First-principles data

According to r2SCAN meta-GGA, tetragonal Cu2InAlSe4 [I-4, #82] has an aa component of the lattice thermal conductivity tensor at room temperature (BTE with r2SCAN force constants) of 5.07 W/mK, a lattice thermal conductivity along the b axis at room temperature (BTE, r2SCAN) of 5.07 W/mK, a lattice thermal conductivity along the c axis at room temperature (BTE, r2SCAN) of 5.23 W/mK, a phonon mean-free-path at a normalised accumulated thermal conductivity of 0.5 at room temperature (Peierls–Boltzmann equation, r²SCAN) of 165.5 nm, a direction-averaged phonon thermal conductivity of the isotopically pure crystal at room temperature from the Boltzmann transport equation with r2SCAN of 5.15 W/mK and a relative weight of four-phonon processes in the scattering of heat-conducting phonons at room temperature (r2SCAN Boltzmann transport) of 15.8 %.

According to HSE06 with spin-orbit coupling where it matters, over all directions, stannite Cu2BeSnS4 has a conduction-band effective mass of 0.27 m0.